Calculated properties

Q: What does HSE give for triclinic In4CoFe3Ti8 (space group No. 1) (remark: doubtful: it includes the strain energy of another functional's geometry)?
A: The energy of mixing from Ti2CoIn and Ti2FeIn in the C2/m structure is 14.68 meV/atom.

Q: What does HSE03 give for triclinic In4Co3FeTi8 (space group No. 1) (remark: doubtful: it includes the strain energy of another functional's geometry)?
A: The energy of mixing from Ti2CoIn and Ti2FeIn in the C2/m structure is 8.215 meV/atom.